DFT results

Within HSE06 with spin-orbit coupling, CdPbPo₂ in #156 is found to have a calculated band gap of 0.09 eV.

RbInS₂ in #122 was studied in r2SCAN, where its calculated least direct gap equals 2.35 eV.

Within r2SCAN+rVV10, thallium(I) fluoride in #194 is found to have a formation energy of -1.75 eV/atom. Measurements on TlF (Pbcm) find a formation enthalpy of -324.7 kJ/mol, or -1.683 eV/atom (298 K).

Within r2SCAN, calcium metavanadate in #8 (NSP calculation) is found to have a volume of 13.7 Å³/atom.

CsSnBSe₃ in #146 was studied in r2SCAN+rVV10, where its calculated band gap equals 1.13 eV.

Within HSE06, ordered Cs₀.₇₅Li₀.₂₅Ge in #63 is found to have a calculated band gap of 1.41 eV.

TiVIn2 in P4/mmm (no spin) was studied in r2SCAN, where its density equals 7.58 g/cm³, its cohesive energy equals 3.59 eV/atom and its states at Fermi level equals 0.573 per eV per atom.

cobalt(III) fluoride in #15 was studied in HSE06, where its formation energy equals -2.25 eV/atom. Experiment gives CoF3 (R-3c) a formation enthalpy of -193.8 kcal/mol (298 K).